First-principles data

* Ba$_2$InAlO$_5$ [No. 194], (0001) surface plane, terminated by a half layer of BaO, with Al beneath, from the bulk band edges: r2SCAN ionization energy 4.39 eV
* Al$_4$SnO$_7$ [No. 31], tin-on-aluminum antisite ($\mathrm{Sn_{Al}}$), site 4b at 0.24 0.67 0.01, in the growth that favours it most: r²SCAN with HSE06 band edges formation energy with Fermi level in mid gap 1.54 eV
* V$_3$O$_5$F$_3$ [No. 9], (010) surface plane, F-terminated, with F and 2 O beneath, from the bulk band edges: HSE06 ionization energy 8.36 eV
* SrZnSb2 [Pnma]: r²SCAN+rVV10 formation energy -0.69 eV per atom
* Sb$_4$Te$_3$ [No. 166], aluminum dissolved at low concentration: r²SCAN+rVV10 (remark: it replaces Sb; with a chemical potential of 0.0 eV for the replaced atom) heat of solution from its element -0.62 eV
* LaAgZnAs$_2$ [No. 156], (10$\bar{1}$2) surface plane, As-terminated, with Ag beneath, from the bulk band edges: HSE06 ionization energy 4.07 eV
* triclinic WO3 [P-1], interstitial Li, in the growth that favours it most: r²SCAN with HSE06 band edges formation energy with Fermi level at valence band top (charge +1) -2.65 eV, formation energy with Fermi level at valence band top (charge 0) 0.31 eV
* CaCoSn [No. 129]: r²SCAN+rVV10 volume 22.7 Å³ per atom